[SevenNet-l3i5 (machine-learned potential)] Fe4RbBaAs4 (space group Cmmm): formation enthalpy = -0.4 eV per atom
[PET-OMAD-S (machine-learned potential)] zinc-blende gallium arsenide (space group F-43m): formation enthalpy = -0.3 eV per atom [measured: formation enthalpy = -17 kcal/mol, or -0.369 eV/atom (298 K)]
[r2SCAN meta-GGA] MnFeSe2 (space group P-4m2) (remark: doubtful: it includes the strain energy of another functional's geometry): formation enthalpy = -0.3 eV per atom
[DFT-LDA] C3Ge2Si (space group P3m1): formation enthalpy = 0.2 eV per atom
[r2SCAN meta-GGA] LaAgO2 (space group I41/amd): formation enthalpy = -2.3 eV per atom
[RPBE] ordered In0.25Ga0.75N (space group P3m1) (remark: doubtful: it includes the strain energy of another functional's geometry): formation enthalpy = -0.2 eV per atom
[r2SCAN meta-GGA] PbInNa2 (space group F-43m): formation enthalpy = -0.2 eV per atom
[MACE-MPA-0 (machine-learned potential)] LiCsO (space group Cmcm) (remark: doubtful: it relaxed to a cell whose proportions differ from the given one's by over 8%): formation enthalpy = -1.4 eV per atom
[DFT-LDA] SrSc2HfO6 (space group R32) (remark: doubtful: it includes the strain energy of another functional's geometry): formation enthalpy = -3.7 eV per atom
[DFT (PBEsol)] TaLaSr2O6 (space group Pmm2): formation enthalpy = -3.0 eV per atom
[rev-vdW-DF2] PdTiGe (space group P4/nmm): formation enthalpy = -0.4 eV per atom
[revTPSS] CoRh (space group R-3m): formation enthalpy = 0.1 eV per atom
[DFT-LDA] strontium subnitride (space group R-3m): formation enthalpy = -1.0 eV per atom
[DFT-LDA] VBaSe3 (space group P63/mmc), FM spin arrangement (remark: doubtful: it includes the strain energy of another functional's geometry): formation enthalpy = -1.2 eV per atom
[PBE+D3(BJ)] AlB4P5 (space group Fmm2): formation enthalpy = 0.4 eV per atom
[DFT-LDA] CdSnGa4O8 (space group F-43m) (remark: doubtful: it includes the strain energy of another functional's geometry): formation enthalpy = -1.9 eV per atom
[DFT (PBE)] In2MnSnTe4 (space group I-42m) (remark: doubtful: it includes the strain energy of another functional's geometry): formation enthalpy = -0.1 eV per atom
[SevenNet-0 (machine-learned potential)] Cs6OI4 (space group R-3c): formation enthalpy = -1.5 eV per atom
[MACE-MPA-0 (machine-learned potential)] Ni2PdPtSi4 (space group Pm): formation enthalpy = -0.5 eV per atom
[PET-MAD-S 1.6 (machine-learned potential)] YLF (space group R-3m): formation enthalpy = -3.9 eV per atom
[WC] Ga2CaAs2 (space group P21/c) (remark: doubtful: it includes the strain energy of another functional's geometry): formation enthalpy = -0.6 eV per atom
[DFT (PBEsol)] ZrTiPb2O6 (space group P4/mmm): formation enthalpy = -2.4 eV per atom
[MACE-MPA-0 (machine-learned potential)] Nb4AlC3 (space group P63/mmc): formation enthalpy = -0.6 eV per atom
[RPBE] Hf2Zr3O10 (space group R-3m): formation enthalpy = -3.2 eV per atom